First-principles data

amorphous SiO2 with 4.1 OH per nm², band of the umbrella of CH3 bonded to O (2 modes per cell) at the reacting site after the step O-H* + O-Hf(OMe)3* → (O)2Hf(OMe)2* + MeOH (earlier: Hf(OMe)4 monomer binds at O-H and loses OMe as MeOH), 1.5 nm² cell / rev-vdW-DF2 (remark: not checked against measurements; one small patch, and a learned potential made the glass; the product may have lower forms) / integrated IR absorption intensity per cell, polarised along the surface normal 2.1 km/mol
AlN, tungsten incorporated on the aluminum sublattice, charge 0, spin 3/2, about Cs symmetry, nucleus: W with 4 N at 2.00 to 2.18 Å, part of the defect and with the most spin / PBEsol on HSE06 geometries (remark: transition-metal guests' couplings missed their lab check; the ground state is unsure; much of the isotropic part may be the PAW potential's error; the PAW potential made test molecules' isotropic parts too large; the orbital term is left out, and may be large; the isotropic part lacks core polarization) / ¹⁸³W isotropic hyperfine coupling constant 9.39 MHz
the reaction HCOOH* → HCO* + OH* on Mo(321) precovered with 10.8 F per nm², 1.11 nm² cell / optB88-vdW//rev-vdW-DF2 (remark: the same calculation in rev-vdW-DF2 missed its lab check on clean surfaces' barriers; the layer rearranges into a higher form than its reference, and a lower one may exist) / reverse reaction barrier with respect to separately adsorbed products 1.39 eV
aqueous complex-formation reaction Al(C$_2$H$_4$NO$_2$)$_2$(H$_2$O)$_2$⁺ + C$_2$H$_4$NO$_2$⁻ = Al(C$_2$H$_4$NO$_2$)$_3$⁰ + 2 H$_2$O, ligand, in any protonation state: glycinate / r2SCAN-D4/SMD//B3LYP-D4 with 12 explicit outer waters (remark: the same calculation in ωB97M-V/SMD missed its lab check; the method's mean absolute error on like measurements is 2.9 log units) / log10 of the association constant at 25 °C 1.8
fivefold-coordinated site on the α-AlF$_3$ (01-12) surface, ligand transfer F* + AlCl(CH3)2 → Cl* + AlF(CH3)2, which hands Cl to a top Al atom (originally bonded to 5 F), A = 1.92 nm² per surface cell / r2SCAN+rVV10 / ZPE correction to E$_{ads}$ before reaction 0.05 eV
a-In-Zn-O (cation ratio In:Zn = 1:5), O atom (bonded to 1 In and 3 Zn at 1.91 to 2.22 Å) (the higher in coupling of 2 such), quenched structure 4, no defects / r2SCAN with semicore states (remark: such values missed their lab check; a learned potential made the glass) / ¹⁷O quadrupolar coupling constant C_Q 3.68 MHz
ordered Hf$_{0.5}$Zr$_{0.5}$O$_2$ (space group Pc), complex formed by tungsten incorporated on the hafnium sublattice and a vacancy on the oxygen sublattice, polar orthorhombic phase, Hf and Zr in alternate (001) planes, charge +1, spin 1/2, on the O site with 2 Hf and 2 Zr at a mean 2.19 Å, about C1 symmetry, nucleus: Zr with 7 O at 2.02 to 2.27 Å, 3.44 Å from the atom with the most spin / HSE (remark: hardly checked against measurements for such a metal; the isotropic part is numerically unsure by about 3 MHz; the isotropic part lacks core polarization) / smallest-magnitude principal value of the ⁹¹Zr hyperfine tensor -5.33 MHz / intermediate-magnitude principal value of the ⁹¹Zr hyperfine tensor -5.99 MHz / ⁹¹Zr hyperfine interaction tensor eigenvalue of greatest magnitude -7.10 MHz
Ta-doped Σ7 (111) twist grain boundary in fcc Cu, substitutional (Cu replaced), solute loading 2.58 atoms per nm² / r2SCAN + Landauer transport (remark: this method missed its lab check on pure metals' clean boundaries; the solute changed the boundary's structure; may not be converged) / RA_doped − RA_clean 0.354 fΩ m² / Sharvin-corrected specific resistance 0.458 fΩ m² / mean probability of electron backscattering at the interface 33.8 % / Landauer conductance per unit cross-sectional area 0.7381 ×10¹⁵ S/m²
a-In-Ga-O (cation ratio In:Ga = 1:5), O atom (bonded to 3 Ga; 3.14 Å from the defect) at an O vacancy (charge 0; the missing O was bonded to 3 Ga; nearest metals Ga at 1.4 Å, Ga at 1.7 Å, Ga at 2.1 Å, Ga at 3.1 Å and Ga at 3.6 Å) / r²SCAN (remark: not checked against measurements; a learned potential made the glass; with the core hole its sign may differ) / O 1s binding energy shift in the initial-state approximation, relative to the O mean in the pristine film 0.32 eV / ΔE$_B$(O 1s, initial state) with respect to the same site in the defect-free cell 0.18 eV
monoclinic HfO$_2$ (space group P2$_1$/c), complex formed by niobium incorporated on the hafnium sublattice and the hydrogen interstitial, spin-polarized, total moment 1 μB at charge state +1 and 0 μB at charge state 0, not the lowest-energy structure but a metastable one at charge state +1 / r²SCAN (remark: a lower electronic state was found; one vibration describes it poorly; such values missed their lab check) / Huang–Rhys factor on the q = +1 potential energy surface, starting from the q = 0 structure 28 / effective phonon frequency ħΩ for charge state +1 in the +1/0 configuration coordinate diagram 84 meV / Huang–Rhys factor on the q = 0 potential energy surface, starting from the q = +1 structure 33 / effective phonon frequency ħΩ for charge state 0 in the +1/0 configuration coordinate diagram 73 meV
polar o-phase (Pca21) ZrO$_2$ (111) film with 6 layers of metal ions and vacuum on both sides, polar axis c, with 1 × (OH⁻ added on the positive face and H⁺ added on the negative face), doped with 1 Al for Zr and 1 interstitial H per 46 Å² cell, dopants in the outermost cation layer at the polarization's positive face / r2SCAN on r2SCAN+rVV10 geometries (remark: not checked against measurements) / Al dopant formation energy with α-Al2O3 and H$_2$O as sources and monoclinic ZrO$_2$ as sink -0.232 eV per Al
short-circuited Cu(001)/PbTiO$_3$(001)/Cu(001) capacitor with a tetragonal P4mm film, 16 cation planes, lower termination TiO$_2$, upper termination PbO, face-centered cubic Cu epitaxially strained to the film, no intermixing, single domain, P away from the lower interface / r2SCAN+rVV10 (remark: not checked against measurements; the electrode is strained by up to 8.7%) / out-of-plane strain at the film centre with respect to bulk constrained to the same in-plane lattice -1.0 %